According to GGA-PBEsol, Mn replacing Ti (Mn_Ti) in orthorhombic LaTiO3 (on 1 of 8 sublattice sites) (remark: doubtful: the cells may be in different spin or electronic states, so their differences needn't come from the stated change) has a DOS within ~0.4 eV of EF of 0.426 states/eV per atom.
According to r2SCAN meta-GGA, hexagonal Mn3Cu4Ge2 (P-62m) has a DOS within ~0.4 eV of EF of 0.336 states/eV per atom, a spin polarization P close to the Fermi level of -16.24 % and a highest spin magnetic moment among all atomic sites of 3.717 μB.
According to HISS, In replacing Al (In_Al) in tetragonal V2Rh9Al (P4/mmm) (on 1 of 4 sublattice sites) has a DOS within ~0.4 eV of EF of 0.449 states/eV per atom.
According to r2SCAN meta-GGA, tetragonal MnFeCo2 (P4/mmm) has a DOS within ~0.4 eV of EF of 0.506 states/eV per atom, a spin polarization P close to the Fermi level of 20.94 % and a highest spin magnetic moment among all atomic sites of 3.170 μB.
At the r²SCAN+D3(BJ) level, a neutral vacant Ag site (Va_Ag) in trigonal AgZn7Ga4 (P-3m1) (calculated in a cell of 48 atoms) shows a DOS within ~0.4 eV of EF of 0.296 states/eV per atom.
At the r²SCAN+SOC level, a neutral vacant Sc site (Va_Sc) in rhombohedral Sc6NbO12 (R-3) (calculated in a cell of 38 atoms) shows a DOS within ~0.4 eV of EF of 0.352 states/eV per atom.
At the HSE12 level, Be replacing Fe (Be_Fe) in orthorhombic FeB (Cmcm) (on 1 of 12 sublattice sites) shows a DOS within ~0.4 eV of EF of 0.215 states/eV per atom, a spin polarization P close to the Fermi level of -12.07 %, a net spin magnetisation per cell of 27.04 μB and a highest spin magnetic moment among all atomic sites of 2.827 μB.
According to vdW-DF-cx, a neutral vacant Si site (Va_Si) (site 1 of 2) in orthorhombic TaSi3C4 (Amm2) (calculated in a cell of 32 atoms) has a DOS within ~0.4 eV of EF of 0.104 states/eV per atom.
At the GGA-PBEsol level, hexagonal La6RuNi4Al3Sn (P-6m2) shows a DOS within ~0.4 eV of EF of 0.865 states/eV per atom.
At the OFR2 level, a neutral vacant Zn site (Va_Zn) (5-fold site) in tetragonal Sr2Pd4Zn3In (P-4m2) (calculated in a cell of 30 atoms) shows a DOS within ~0.4 eV of EF of 0.393 states/eV per atom.
According to DFT-LDA, a neutral La-on-Ag antisite defect (La_Ag) in tetragonal La5Ag2Zn (I4/mcm) (calculated in a cell of 32 atoms) has a DOS within ~0.4 eV of EF of 1.121 states/eV per atom.
According to N12, Ni substituting for Co in Mn2CoIn (F-43m) (1 in 8) (remark: doubtful) has a DOS within ~0.4 eV of EF of 0.919 states/eV per atom, a spin polarization P close to the Fermi level of 12.17 %, a net spin magnetisation per cell of 13.21 μB and a highest spin magnetic moment among all atomic sites of 3.284 μB.
At the rev-vdW-DF2 level, La substituting for W in WAl12 (Im-3) (1 in 4) shows a DOS within ~0.4 eV of EF of 0.407 states/eV per atom.
At the r²SCAN+rVV10 level, hexagonal Sc3RuCoAl3Ga (P-6) shows a DOS within ~0.4 eV of EF of 0.528 states/eV per atom.
At the HSE06 hybrid DFT level, Cr replacing Ti (Cr_Ti) in Ti2AlN MAX phase (on 1 of 16 sublattice sites) shows a DOS within ~0.4 eV of EF of 0.304 states/eV per atom, a spin polarization P close to the Fermi level of -4.62 %, a net spin magnetisation per cell of 1.421 μB and a highest spin magnetic moment among all atomic sites of 2.547 μB.
According to r2SCAN meta-GGA, Co replacing Ir (Co_Ir) (site 2 of 2) in orthorhombic Mg2Ir3Zn3 (Amm2) (on 1 of 9 sublattice sites) (remark: doubtful: the run may have ended in a false, metastable or unconverged electronic or spin state) has a DOS within ~0.4 eV of EF of 0.449 states/eV per atom, a spin polarization P close to the Fermi level of -6.89 %, a net spin magnetisation per cell of 1.533 μB and a highest spin magnetic moment among all atomic sites of 1.813 μB.
At the r2SCAN meta-GGA level, Sb substituting for Co (6-fold site) in Ti4Co7Ge6 (Im-3m) (1 in 14) shows a DOS within ~0.4 eV of EF of 0.631 states/eV per atom, a spin polarization P close to the Fermi level of -3.69 % and a highest spin magnetic moment among all atomic sites of 1.323 μB.
At the MS0 level, NiAgCu6 (Pm) shows a DOS within ~0.4 eV of EF of 0.443 states/eV per atom.
According to HSE06 hybrid DFT, Ti4NbNi3Ge4 (Pm) has a DOS within ~0.4 eV of EF of 0.486 states/eV per atom.
At the r²SCAN+SOC level, In replacing Cu (In_Cu) in cubic Pt7Cu (Fm-3m) (on 1 of 4 sublattice sites) shows a DOS within ~0.4 eV of EF of 1.020 states/eV per atom.
At the HSE06 hybrid DFT level, a neutral vacant Ti site (Va_Ti) (site 1 of 3) in tetragonal Ti5WRu4 (P4/mmm) (calculated in a cell of 40 atoms) shows a DOS within ~0.4 eV of EF of 0.453 states/eV per atom.
According to r2SCAN meta-GGA, Ti replacing Sc (Ti_Sc) in cubic Sc2Ir6B (Fm-3m) (on 1 of 8 sublattice sites) has a DOS within ~0.4 eV of EF of 0.396 states/eV per atom.
According to mTASK, monoclinic Sc2InHf2N5 (C2/m) has a DOS within ~0.4 eV of EF of 0.204 states/eV per atom.
According to GGA-PBEsol, a neutral vacant Pd site (Va_Pd) (12-fold site) in orthorhombic Pd7BiAs2 (Fmmm) (calculated in a cell of 30 atoms) has a DOS within ~0.4 eV of EF of 0.509 states/eV per atom.
At the optB88-vdW level, cubic MgTiFe4 (F-43m) (remark: doubtful) shows a DOS within ~0.4 eV of EF of 0.912 states/eV per atom, a spin polarization P close to the Fermi level of -2.37 % and a highest spin magnetic moment among all atomic sites of 1.740 μB.
According to rVV10, HfFe4Ni (F-43m) has a DOS within ~0.4 eV of EF of 1.121 states/eV per atom, a spin polarization P close to the Fermi level of -30.41 % and a highest spin magnetic moment among all atomic sites of 1.860 μB.
According to r2SCAN meta-GGA, Au replacing Zn (Au_Zn) in monoclinic CaZnAl (C2/m) (on 1 of 12 sublattice sites) has a DOS within ~0.4 eV of EF of 0.428 states/eV per atom.
At the GGA-PBEsol level, monoclinic Ti6In6PN2 (C2/m) shows a DOS within ~0.4 eV of EF of 0.561 states/eV per atom and a mixing energy relative to Ti2In2N and Ti2In2P in the R-3m structure of 21.55 meV/atom.
At the r²SCAN+rVV10 level, a neutral Al-on-Pd antisite defect (Al_Pd) in hexagonal HfPdNiAl (P-6m2) (calculated in a cell of 32 atoms) shows a DOS within ~0.4 eV of EF of 0.447 states/eV per atom.
According to DFT-LDA, Si replacing Ge (Si_Ge) in tetragonal ZrCuGeAs (P4/nmm) (with 25% silicon) has a DOS within ~0.4 eV of EF of 0.227 states/eV per atom.
At the r²SCAN+SOC level, Sn replacing Ge (Sn_Ge) in tetragonal Sc4Ge2O (I4/mmm) (on 1 of 10 sublattice sites) shows a DOS within ~0.4 eV of EF of 0.749 states/eV per atom.
At the v2-sregTM level, tetragonal Au5In (P4/mmm) shows a DOS within ~0.4 eV of EF of 0.332 states/eV per atom.